r²SCAN run on Sc2IrAg intermetallic (Immm) finished: lattice parameter a = 4.669 Å, cell length b = 4.673 Å, unit cell dimension c = 6.584 Å, density = 9.015 g/cm3, average nearest-neighbor distance ⟨dNN⟩ = 2.857 Å, average nearest-neighbor distance around Ag (CN = 8) = 2.857 Å